Relaxed structures from a DFT study of interstitial C near the interface of nitrided SiO2 on the polar faces of 4H-SiC

They can include metastable forms and reference structures, such as a clean host or a free molecule. Learned potentials proposed many of the starting structures, and made any amorphous part.

A periodic cell (C84H3N13O62Si122, charge -4), relaxed in r2SCAN:
284
Lattice="11.0972 0 0 -0.4268 11.089 0 -0.4669 -0.38 26.8402" pbc="T T T"
C 7.988 0.671 0.553
C 2.036 2.066 0.709
C 6.368 6.439 0.73
C 3.351 7.292 0.72
C 0.251 7.95 0.701
C 10.125 2.952 0.798
N 8.446 8.79 0.849
N 5.378 9.584 0.821
N 5.009 1.385 0.931
C 1.221 5.07 0.872
N 2.446 10.253 0.935
N 10.557 10.985 0.897
N 7.09 3.56 1.043
N 4.192 4.282 0.971
N 9.272 5.863 1.064
Si 9.723 1.132 1.309
Si 5.179 7.837 1.313
Si 2.028 8.543 1.334
Si 10.082 9.288 1.288
Si 7.088 9.881 1.296
Si 4.143 10.755 1.347
Si 1.581 0.324 1.369
Si 6.692 1.876 1.378
Si 3.771 2.594 1.373
Si 0.764 3.343 1.424
Si 8.764 4.165 1.42
Si 5.851 4.764 1.433
Si 2.964 5.526 1.433
Si 7.993 7.129 1.44
Si -0.154 6.263 1.492
C 9.692 1.125 3.212
C 4.993 7.755 3.223
C 2.006 8.493 3.23
C 10.138 9.232 3.211
C 7.141 10.019 3.205
C 4.152 10.719 3.247
C 1.591 0.377 3.254
C 6.715 1.83 3.264
C 3.721 2.581 3.267
C 0.752 3.331 3.291
C 8.841 4.079 3.3
C 5.863 4.815 3.313
C 2.894 5.552 3.298
C -0.093 6.288 3.338
C 8.006 7.039 3.313
Si 6.706 8.278 3.808
Si 8.842 10.48 3.844
Si 6.291 0.117 3.884
Si 3.303 0.856 3.889
Si 0.307 1.597 3.877
Si 8.415 2.341 3.883
Si 5.439 3.075 3.901
Si 2.464 3.822 3.908
Si 10.551 4.561 3.92
Si 7.573 5.319 3.925
Si 4.591 6.057 3.908
Si 1.617 6.781 3.91
Si 9.703 7.525 3.913
Si 3.728 8.983 3.862
Si 0.734 9.731 3.866
C 6.288 0.117 5.788
C 3.303 0.859 5.789
C 0.312 1.596 5.774
C 8.427 2.337 5.784
C 5.444 3.076 5.794
C 2.459 3.82 5.796
C 10.561 4.559 5.803
C 7.568 5.306 5.812
C 4.593 6.043 5.802
C 1.606 6.777 5.803
C 9.707 7.529 5.805
C 6.711 8.263 5.763
C 3.727 8.992 5.776
C 0.742 9.725 5.771
C 8.853 10.467 5.755
Si 1.592 0.359 6.396
Si 9.704 1.096 6.392
Si 6.72 1.842 6.411
Si 3.739 2.587 6.412
Si 0.747 3.324 6.4
Si 8.846 4.071 6.407
Si 5.863 4.809 6.424
Si 2.892 5.548 6.418
Si -0.112 6.293 6.412
Si 7.988 7.04 6.413
Si 5.017 7.769 6.408
Si 2.024 8.502 6.414
Si 10.133 9.25 6.412
Si 7.143 9.972 6.394
Si 4.155 10.714 6.414
C 1.594 0.358 8.282
C 9.702 1.096 8.278
C 6.718 1.853 8.304
C 3.742 2.595 8.294
C 0.747 3.327 8.283
C 8.842 4.078 8.284
C 5.86 4.81 8.316
C 2.888 5.552 8.301
C -0.119 6.297 8.294
C 7.994 7.034 8.316
C 5.006 7.768 8.308
C 2.016 8.503 8.313
C 10.132 9.253 8.31
C 7.141 9.982 8.295
C 4.151 10.717 8.313
Si -0.105 -0.113 8.943
Si 7.995 0.615 8.932
Si 5.01 1.358 8.94
Si 2.04 2.076 8.895
Si 10.111 2.83 8.876
Si 7.144 3.583 8.937
Si 1.175 5.08 8.904
Si 9.28 5.796 8.937
Si 6.284 6.539 8.943
Si 8.424 8.764 8.939
Si 5.434 9.487 8.947
Si 4.156 4.318 8.954
Si 3.301 7.275 8.956
Si 0.306 8.016 8.953
Si 2.44 10.223 8.954
C 10.105 2.836 10.728
C 7.996 0.622 10.825
C 5.008 1.364 10.829
C 2.047 2.075 10.755
C 7.149 3.595 10.831
C 1.173 5.096 10.771
C 9.284 5.795 10.84
C 6.286 6.544 10.843
C 8.424 8.776 10.836
C 5.425 9.483 10.849
C -0.096 -0.096 10.85
C 4.157 4.322 10.863
C 3.292 7.267 10.858
C 0.293 8.019 10.858
C 2.431 10.216 10.856
Si 0.743 3.328 11.196
Si 9.71 1.15 11.446
Si 6.716 1.866 11.439
Si 8.005 7.043 11.439
Si 1.623 0.4 11.517
Si 3.704 2.582 11.473
Si 8.879 4.051 11.451
Si 5.875 4.815 11.475
Si 2.85 5.54 11.498
Si -0.104 6.274 11.498
Si 4.99 7.751 11.489
Si 1.998 8.489 11.488
Si 10.132 9.276 11.478
Si 7.129 9.997 11.452
Si 4.138 10.726 11.465
C 0.742 3.3 12.928
C 9.722 1.167 13.336
C 6.684 1.872 13.312
C 8.005 7.052 13.311
C 7.127 10.001 13.347
C 3.693 2.605 13.377
C 8.91 4.046 13.374
C 5.912 4.82 13.397
C 2.834 5.498 13.428
C -0.118 6.242 13.448
C 4.98 7.71 13.415
C 1.973 8.482 13.385
C 10.123 9.307 13.396
C 4.152 10.694 13.357
C 1.608 0.411 13.486
Si 6.259 0.144 13.938
Si 8.411 2.35 13.9
Si 2.233 3.729 13.937
Si -0.366 4.372 13.929
Si 7.668 5.322 13.922
Si 9.692 7.575 13.938
Si 3.698 8.973 13.919
Si 3.342 0.878 13.963
Si 0.356 1.79 13.977
Si 5.419 3.115 13.979
Si 4.558 5.955 14.043
Si 6.706 8.257 13.969
Si 8.825 10.556 13.957
Si 1.575 6.722 14.062
Si 0.722 9.759 14.072
C 0.747 3.286 15.247
H 6.716 8.246 15.453
O 3.627 0.95 15.617
O 8.378 2.193 15.557
O 7.935 5.45 15.554
O 3.51 8.912 15.557
O 8.536 10.729 15.601
N 6.298 0.394 15.694
O 4.569 5.692 15.704
N 9.526 7.765 15.67
N 5.381 3.092 15.756
N 0.759 9.424 15.835
N 1.631 6.781 15.869
Si 7.914 0.762 16.179
Si 5.044 1.447 16.26
H 0.732 3.272 16.339
Si 2.147 8.421 16.278
Si 8.978 6.324 16.425
Si 5.007 4.487 16.711
Si -0.603 8.768 16.687
O 10.333 5.446 16.763
Si 0.609 6.254 17.17
O 6.101 5.166 17.729
O 8.192 6.799 17.737
O 0.04 7.686 17.737
O 7.905 0.903 17.768
O 3.908 3.924 17.821
O 2.607 8.418 17.818
O 9.761 9.675 17.823
O 4.876 1.486 17.885
Si 6.847 6.366 18.5
O 1.171 5.662 18.606
Si 3.98 2.568 18.712
O 5.917 7.69 18.672
O 0.247 0.663 18.814
O 2.485 1.998 18.944
Si 9.988 10.47 19.198
Si 7.602 0.403 19.258
Si 2.453 8.865 19.34
O 6 10.363 19.296
O 2.046 10.432 19.351
Si 1.692 0.75 19.546
Si 5.514 8.86 19.721
O 8.975 -0.254 19.762
O 7.404 5.852 19.924
O 10.114 6.221 20.048
Si 0.657 6.396 19.996
O 3.927 8.807 19.999
O 7.399 1.741 20.14
O 1.414 7.856 20.083
O 4.629 2.749 20.171
O -0.401 9.822 20.547
Si 8.781 5.552 20.721
O 8.863 3.92 20.849
O 1.387 0.881 21.146
O 6.229 8.483 21.111
Si 7.869 2.731 21.347
O 1.129 5.685 21.372
Si 5.075 2.561 21.709
Si 0.174 10.697 21.816
O 6.474 3.37 21.898
O 5.423 1.037 22.147
O 7.533 10.522 22.102
O 8.614 6.193 22.176
O 8.629 1.886 22.501
Si 6.611 9.254 22.466
O 3.843 3.002 22.633
O 10.478 0.076 22.735
O 1.227 9.933 22.777
Si 8.924 0.366 22.999
Si 1.225 5.772 22.985
O 5.304 9.793 23.236
O 1.716 4.31 23.439
O 6.346 5.875 23.448
Si 7.744 6.681 23.436
O 2.297 6.882 23.446
O 7.446 8.26 23.371
Si 5.274 0.218 23.547
O -0.148 6.127 23.728
O 3.709 0.193 23.864
Si 3.092 3.632 23.917
Si 2.001 10.358 24.156
O 8.579 -0.026 24.538
O 4.123 4.73 24.459
O 4.554 7.359 24.583
Si 5.249 5.881 24.653
O 6.137 0.852 24.768
O 8.636 6.617 24.756
Si 2.961 7.507 24.785
O 2.489 9.033 24.901
O 2.621 2.548 25.017
O 1.479 0.158 25.094
Si 10.089 6.063 25.115
O -0.062 2.185 25.203
O 8.295 2.305 25.323
O 9.952 4.477 25.437
Si 7.596 0.831 25.549
Si 1.408 1.674 25.689
Si 9.712 2.922 25.835
O 7.134 4.801 25.897
O 2.579 6.683 26.119
O -0.279 7.138 26.115
C 6.155 5.551 26.188
H 0.787 4.709 26.622

A periodic cell (C84H3N13O62Si122, charge +1, net moment 1 μB), relaxed in r2SCAN:
284
Lattice="11.0972 0 0 -0.4268 11.089 0 -0.4669 -0.38 26.8402" pbc="T T T"
C 6.929 6.533 0.047
C 7.957 0.718 0.538
C 1.998 2.045 0.71
C 3.216 7.292 0.724
C 0.182 7.953 0.686
C 10.111 2.94 0.78
C 5.85 6.48 0.848
N 4.972 1.372 0.929
C 1.204 5.046 0.861
N 8.395 8.858 0.869
N 5.371 9.561 0.9
N 2.421 10.252 0.948
N 10.533 10.993 0.894
N 7.045 3.636 0.968
N 4.104 4.235 0.979
N 9.316 5.802 0.997
Si 9.707 1.146 1.306
Si 8.23 7.145 1.317
Si 1.945 8.568 1.349
Si 10.058 9.333 1.3
Si 7.08 10.035 1.267
Si 1.554 0.333 1.372
Si 6.649 1.904 1.35
Si 3.699 2.55 1.381
Si 0.742 3.324 1.424
Si 8.771 4.13 1.43
Si 2.899 5.507 1.449
Si 4.876 7.935 1.43
Si 4.101 10.768 1.383
Si 5.71 4.682 1.47
Si -0.123 6.243 1.474
C 9.659 1.142 3.208
C 6.682 1.865 3.239
C 7.94 7.062 3.185
C 1.964 8.507 3.243
C 10.105 9.251 3.206
C 7.105 10.039 3.183
C 1.552 0.384 3.257
C 3.68 2.588 3.27
C 0.721 3.337 3.289
C 8.807 4.093 3.286
C 5.81 4.833 3.304
C 2.852 5.568 3.306
C -0.133 6.293 3.318
C 4.933 7.807 3.281
C 4.11 10.744 3.265
Si 8.815 10.498 3.849
Si 6.248 0.149 3.888
Si 3.256 0.875 3.914
Si 0.274 1.61 3.892
Si 8.382 2.357 3.89
Si 5.393 3.082 3.915
Si 2.424 3.83 3.926
Si 10.526 4.565 3.923
Si 7.529 5.334 3.892
Si 4.542 6.071 3.935
Si 1.567 6.797 3.928
Si 9.668 7.545 3.887
Si 6.675 8.309 3.854
Si 3.662 9.036 3.919
Si 0.695 9.748 3.889
C 8.815 10.488 5.749
C 6.254 0.143 5.783
C 3.267 0.88 5.798
C 0.278 1.613 5.778
C 8.39 2.358 5.778
C 5.41 3.098 5.792
C 2.425 3.84 5.802
C 10.527 4.574 5.796
C 7.535 5.336 5.777
C 4.556 6.068 5.806
C 1.567 6.799 5.808
C 9.66 7.541 5.773
C 6.68 8.286 5.758
C 3.681 9.018 5.803
C 0.704 9.742 5.779
Si 1.558 0.377 6.41
Si 9.669 1.117 6.397
Si 6.688 1.865 6.422
Si 3.704 2.607 6.423
Si 0.713 3.34 6.414
Si 8.811 4.092 6.402
Si 5.834 4.83 6.425
Si 2.852 5.568 6.43
Si -0.151 6.309 6.411
Si 7.957 7.054 6.415
Si 4.975 7.792 6.425
Si 1.981 8.521 6.443
Si 10.093 9.264 6.411
Si 7.11 10.004 6.407
Si 4.12 10.741 6.432
C 1.567 0.372 8.283
C 9.673 1.11 8.271
C 6.691 1.869 8.306
C 3.717 2.611 8.294
C 0.719 3.344 8.289
C 8.81 4.096 8.272
C 5.835 4.828 8.308
C 2.862 5.569 8.3
C -0.151 6.316 8.284
C 7.966 7.05 8.305
C 4.979 7.785 8.31
C 1.988 8.518 8.33
C 10.101 9.264 8.301
C 7.112 9.999 8.297
C 4.125 10.736 8.319
Si -0.133 -0.1 8.938
Si 7.972 0.634 8.937
Si 4.984 1.375 8.948
Si 2.019 2.086 8.894
Si 10.077 2.845 8.869
Si 7.117 3.599 8.939
Si 1.147 5.102 8.895
Si 9.252 5.811 8.935
Si 6.259 6.553 8.948
Si 8.397 8.777 8.942
Si 4.131 4.334 8.954
Si 3.274 7.286 8.963
Si 0.275 8.028 8.958
Si 5.407 9.502 8.953
Si 2.415 10.244 8.963
C 10.076 2.842 10.716
C -0.12 -0.092 10.84
C 7.979 0.638 10.832
C 4.984 1.374 10.837
C 2.035 2.075 10.751
C 7.13 3.603 10.831
C 1.155 5.113 10.753
C 9.262 5.807 10.834
C 6.268 6.55 10.841
C 8.405 8.784 10.834
C 5.406 9.49 10.849
C 4.14 4.335 10.858
C 3.272 7.277 10.865
C 0.27 8.024 10.862
C 2.415 10.238 10.868
Si 0.722 3.341 11.159
Si 9.7 1.149 11.442
Si 6.692 1.879 11.448
Si 8.857 4.069 11.444
Si 7.983 7.053 11.445
Si 1.58 0.402 11.508
Si 3.696 2.607 11.469
Si 5.859 4.828 11.487
Si 2.837 5.546 11.495
Si -0.129 6.282 11.495
Si 4.98 7.757 11.499
Si 1.977 8.503 11.492
Si 10.11 9.287 11.483
Si 7.112 10.004 11.462
Si 4.133 10.734 11.467
C 0.73 3.334 12.882
C 9.721 1.176 13.339
C 6.681 1.889 13.315
C 7.998 7.064 13.309
C 7.109 10.013 13.347
C 3.685 2.617 13.376
C 8.899 4.054 13.36
C 5.904 4.837 13.401
C 2.823 5.508 13.429
C -0.129 6.259 13.448
C 4.967 7.727 13.419
C 1.968 8.494 13.372
C 10.111 9.319 13.391
C 4.136 10.721 13.354
C 1.588 0.423 13.495
Si 0.355 1.844 13.907
Si 8.403 2.364 13.934
Si 2.209 3.742 13.897
Si -0.377 4.388 13.909
Si 7.665 5.336 13.934
Si 3.686 8.992 13.929
Si 6.256 0.164 13.954
Si 3.331 0.893 14.01
Si 5.42 3.132 13.996
Si 9.679 7.59 13.965
Si 6.697 8.268 13.98
Si 8.803 10.558 13.954
Si 4.55 5.968 14.063
Si 1.571 6.743 14.082
Si 0.718 9.751 14.076
C 0.732 3.304 15.203
O 7.978 5.453 15.546
H 6.71 8.261 15.462
O 3.637 0.97 15.634
O 8.389 2.195 15.574
O 3.502 8.962 15.552
O 8.559 10.741 15.59
N 6.306 0.409 15.699
O 4.551 5.68 15.704
N 9.525 7.779 15.679
N 5.376 3.102 15.757
N 0.749 9.44 15.824
N 1.658 6.813 15.856
Si 7.929 0.757 16.204
Si 5.058 1.461 16.295
H 0.717 3.278 16.292
Si 2.152 8.457 16.295
Si 9.019 6.318 16.436
Si 5.016 4.495 16.737
O 10.394 5.448 16.71
Si -0.598 8.777 16.708
Si 0.653 6.261 17.171
O 6.138 5.17 17.709
O 0.067 7.686 17.728
O 7.941 0.87 17.786
O 3.928 3.926 17.842
O 8.255 6.768 17.758
O 2.623 8.454 17.82
O 9.79 9.691 17.841
O 4.901 1.498 17.91
Si 6.905 6.336 18.517
O 1.261 5.662 18.575
O 5.998 7.667 18.702
Si 4.02 2.584 18.759
O 0.322 0.639 18.871
O 2.543 2.001 19.049
Si 10.047 10.454 19.237
Si 7.664 0.38 19.29
O 6.065 10.341 19.336
Si 2.515 8.86 19.362
O 2.125 10.427 19.416
Si 1.757 0.733 19.623
Si 5.578 8.834 19.742
O 9.039 -0.258 19.809
O 7.486 5.774 19.915
O 10.234 6.146 20.019
Si 0.768 6.36 19.993
O 3.991 8.765 20.001
O 1.485 7.832 20.09
O 7.471 1.729 20.162
O 4.72 2.8 20.193
O -0.348 9.768 20.574
Si 8.888 5.514 20.68
O 8.967 3.897 20.9
O 6.273 8.45 21.149
O 1.439 0.819 21.229
Si 7.977 2.698 21.367
O 1.27 5.66 21.381
Si 5.183 2.538 21.707
Si 0.235 10.611 21.855
O 6.587 3.313 21.963
O 5.475 0.986 22.102
O 8.75 6.262 22.101
O 7.572 10.495 22.161
O 8.753 1.848 22.517
Si 6.642 9.231 22.493
O 3.99 2.984 22.697
O 10.545 -0.042 22.809
O 1.284 9.83 22.827
Si 9.007 0.327 23.013
Si 1.411 5.77 22.98
O 6.463 5.799 23.322
Si 7.85 6.679 23.339
O 5.337 9.759 23.288
O 7.451 8.226 23.427
Si 5.3 0.2 23.506
O 1.922 4.346 23.524
O 2.523 6.856 23.452
O 3.738 0.204 23.837
O 0.046 6.136 23.754
Si 3.238 3.563 23.984
Si 2.088 10.304 24.158
Si 5.436 5.732 24.544
O 8.637 0.018 24.583
O 6.142 0.872 24.745
O 4.37 4.547 24.656
O 8.72 6.523 24.676
O 4.73 7.168 24.793
Si 3.122 7.474 24.813
O 2.72 9.02 24.913
O 1.559 0.081 25.138
O 2.67 2.5 25.065
Si 10.19 6.042 25.054
O -0.046 2.122 25.201
O 8.264 2.381 25.338
O 10.014 4.46 25.427
Si 7.595 0.875 25.493
Si 1.436 1.612 25.667
Si 9.744 2.904 25.794
O 6.615 5.558 25.762
O 2.581 6.697 26.142
O -0.294 7.147 26.121
H 0.793 4.678 26.612

A periodic cell (C84H3N13O62Si122, charge +2), relaxed in r2SCAN:
284
Lattice="11.0972 0 0 -0.4268 11.089 0 -0.4669 -0.38 26.8402" pbc="T T T"
C 7.993 0.676 0.547
C 2.036 2.054 0.708
C 3.3 7.269 0.69
C 0.214 7.936 0.678
C 10.134 2.929 0.802
C 6.362 6.497 0.759
N 5.013 1.353 0.932
C 1.227 5.044 0.861
N 8.383 8.762 0.899
N 5.419 9.539 0.87
N 2.46 10.237 0.942
N 10.551 10.957 0.898
N 4.213 4.271 0.978
N 7.099 3.567 1.05
N 9.267 5.812 1.056
Si 1.586 0.316 1.349
Si 9.735 1.12 1.304
Si 5.038 7.833 1.277
Si 2.004 8.541 1.323
Si 10.06 9.279 1.297
Si 7.113 9.992 1.257
Si 6.687 1.854 1.364
Si 3.765 2.567 1.359
Si 0.772 3.319 1.422
Si 8.793 4.11 1.449
Si 2.953 5.5 1.426
Si 8.077 7.066 1.423
Si 4.146 10.736 1.36
Si 5.846 4.734 1.472
Si -0.129 6.24 1.468
C 1.586 0.367 3.245
C 9.692 1.119 3.214
C 4.999 7.759 3.198
C 1.999 8.484 3.225
C 10.134 9.226 3.211
C 7.137 10.012 3.189
C 6.718 1.834 3.258
C 3.722 2.577 3.259
C 0.755 3.321 3.292
C 8.842 4.072 3.316
C 5.864 4.818 3.325
C 2.891 5.549 3.295
C -0.109 6.274 3.322
C 7.984 7.041 3.295
C 4.15 10.717 3.251
Si 8.845 10.475 3.846
Si 6.281 0.118 3.885
Si 3.293 0.854 3.888
Si 0.308 1.591 3.881
Si 8.416 2.332 3.894
Si 5.431 3.066 3.905
Si 2.461 3.814 3.912
Si 10.562 4.547 3.925
Si 7.57 5.312 3.933
Si 4.586 6.055 3.912
Si 1.603 6.777 3.908
Si 9.705 7.529 3.908
Si 6.702 8.287 3.866
Si 3.716 8.993 3.863
Si 0.731 9.73 3.869
C 6.282 0.124 5.785
C 3.298 0.862 5.786
C 0.308 1.596 5.776
C 8.42 2.338 5.788
C 5.439 3.082 5.793
C 2.456 3.823 5.797
C 10.558 4.558 5.805
C 7.566 5.313 5.812
C 4.587 6.053 5.799
C 1.596 6.781 5.799
C 9.695 7.526 5.795
C 6.701 8.271 5.775
C 3.718 8.992 5.774
C 0.735 9.726 5.771
C 8.843 10.468 5.754
Si 1.589 0.359 6.396
Si 9.7 1.096 6.393
Si 6.716 1.846 6.418
Si 3.733 2.587 6.411
Si 0.746 3.321 6.406
Si 8.845 4.069 6.409
Si 5.859 4.812 6.424
Si 2.884 5.55 6.416
Si -0.117 6.291 6.411
Si 7.987 7.039 6.421
Si 5.001 7.774 6.42
Si 2.015 8.503 6.422
Si 10.126 9.248 6.41
Si 7.138 9.986 6.408
Si 4.147 10.717 6.413
C 1.589 0.36 8.279
C 9.695 1.099 8.273
C 6.711 1.857 8.308
C 3.738 2.599 8.291
C 0.741 3.332 8.288
C 8.833 4.084 8.283
C 5.853 4.816 8.313
C 2.882 5.557 8.295
C -0.129 6.305 8.29
C 7.986 7.04 8.314
C 4.997 7.773 8.313
C 2.01 8.507 8.322
C 10.124 9.255 8.306
C 7.132 9.99 8.303
C 4.144 10.722 8.311
Si -0.11 -0.114 8.939
Si 7.994 0.621 8.939
Si 5.005 1.358 8.944
Si 2.043 2.071 8.892
Si 10.103 2.828 8.87
Si 7.139 3.585 8.941
Si 1.173 5.088 8.894
Si 9.275 5.798 8.94
Si 8.419 8.765 8.946
Si 4.153 4.321 8.953
Si 6.28 6.54 8.95
Si 3.295 7.273 8.963
Si 0.298 8.015 8.958
Si 5.427 9.488 8.953
Si 2.437 10.228 8.96
C 10.086 2.837 10.72
C -0.108 -0.096 10.842
C 7.989 0.634 10.834
C 4.993 1.368 10.836
C 2.047 2.068 10.752
C 7.14 3.599 10.833
C 1.165 5.11 10.755
C 9.272 5.803 10.839
C 6.276 6.547 10.843
C 8.415 8.781 10.837
C 4.148 4.331 10.858
C 3.281 7.273 10.866
C 0.279 8.019 10.864
C 5.415 9.486 10.85
C 2.424 10.231 10.867
Si 0.729 3.34 11.162
Si 1.586 0.4 11.518
Si 9.707 1.148 11.451
Si 6.698 1.879 11.455
Si 3.703 2.607 11.476
Si 8.864 4.071 11.454
Si 5.863 4.827 11.493
Si 2.842 5.545 11.504
Si -0.123 6.281 11.505
Si 7.988 7.053 11.451
Si 4.984 7.756 11.508
Si 1.981 8.501 11.501
Si 10.116 9.286 11.492
Si 7.118 10.004 11.471
Si 4.138 10.732 11.476
C 0.735 3.332 12.885
C 9.726 1.174 13.344
C 6.685 1.889 13.317
C 7.999 7.063 13.31
C 3.69 2.617 13.376
C 8.905 4.053 13.365
C 5.907 4.837 13.399
C 2.826 5.507 13.433
C 4.97 7.727 13.423
C 1.969 8.49 13.377
C 10.112 9.318 13.394
C 7.11 10.012 13.352
C 4.138 10.718 13.359
C 1.592 0.421 13.496
C -0.125 6.255 13.451
Si 0.356 1.845 13.918
Si 8.405 2.366 13.944
Si 2.212 3.744 13.909
Si -0.372 4.39 13.924
Si 7.663 5.338 13.942
Si 3.683 8.991 13.944
Si 6.255 0.166 13.967
Si 3.333 0.895 14.022
Si 5.422 3.136 14.01
Si 9.676 7.591 13.975
Si 6.699 8.268 13.992
Si 8.801 10.56 13.968
Si 4.551 5.971 14.071
Si 1.568 6.744 14.101
Si 0.717 9.749 14.09
C 0.736 3.303 15.21
O 7.956 5.458 15.549
H 6.708 8.261 15.471
O 3.637 0.978 15.639
O 8.389 2.203 15.578
O 3.487 8.959 15.562
O 8.55 10.753 15.597
N 6.301 0.42 15.701
O 4.545 5.686 15.702
N 9.503 7.787 15.677
N 5.377 3.113 15.761
N 0.736 9.439 15.828
N 1.643 6.811 15.866
Si 7.921 0.769 16.221
Si 5.056 1.473 16.309
H 0.722 3.277 16.299
Si 2.138 8.454 16.316
Si 8.991 6.329 16.447
Si 5.011 4.508 16.749
O 10.369 5.456 16.69
Si -0.625 8.787 16.713
Si 0.621 6.264 17.182
O 6.122 5.197 17.712
O 0.039 7.694 17.724
O 7.902 0.904 17.794
O 3.913 3.939 17.833
O 8.227 6.785 17.762
O 2.603 8.443 17.835
O 9.743 9.694 17.83
O 4.9 1.521 17.918
Si 6.869 6.375 18.529
O 1.184 5.666 18.596
O 5.96 7.708 18.683
O 0.291 0.648 18.803
Si 3.992 2.598 18.758
O 2.509 2.008 18.972
Si 10.008 10.484 19.214
Si 7.619 0.416 19.305
O 6.025 10.371 19.339
Si 2.478 8.871 19.377
O 2.088 10.439 19.39
Si 1.72 0.752 19.569
Si 5.542 8.861 19.745
O 9.009 -0.212 19.79
O 7.422 5.835 19.938
O 10.143 6.223 20.049
Si 0.683 6.391 20.004
O 3.955 8.785 20.013
O 1.436 7.846 20.092
O 7.414 1.763 20.17
O 4.651 2.808 20.205
O -0.382 9.812 20.547
Si 8.812 5.556 20.721
O 8.906 3.935 20.888
O 6.253 8.47 21.14
O 1.394 0.881 21.165
Si 7.909 2.747 21.372
O 1.159 5.659 21.373
Si 5.115 2.598 21.732
Si 0.192 10.684 21.814
O 6.52 3.385 21.947
O 7.536 10.542 22.119
O 5.416 1.06 22.162
O 8.636 6.237 22.169
O 8.67 1.899 22.532
Si 6.619 9.273 22.477
O 3.913 3.068 22.694
O 10.505 0.046 22.758
O 1.247 9.919 22.784
Si 8.96 0.371 22.988
Si 1.245 5.767 22.973
O 5.308 9.803 23.253
Si 7.765 6.727 23.405
O 2.307 6.892 23.448
O 7.449 8.295 23.422
Si 5.266 0.227 23.54
O 1.756 4.34 23.506
O 6.355 5.91 23.457
O -0.135 6.12 23.724
O 3.712 0.197 23.907
Si 3.129 3.652 23.958
Si 1.997 10.364 24.152
O 8.616 0.005 24.551
O 4.159 4.747 24.585
Si 5.219 5.951 24.582
O 4.537 7.41 24.644
O 6.126 0.857 24.789
O 8.602 6.562 24.768
Si 2.924 7.537 24.781
O 2.453 9.046 24.956
O 1.476 0.159 25.111
O 2.653 2.57 25.069
Si 10.087 6.057 25.076
O -0.05 2.204 25.212
O 8.265 2.344 25.369
Si 7.596 0.845 25.499
O 9.935 4.49 25.491
Si 1.424 1.678 25.664
Si 9.719 2.919 25.817
O 6.997 4.804 25.941
O 2.552 6.671 26.119
O -0.31 7.138 26.114
C 6.157 5.647 26.198
H 0.797 4.676 26.61
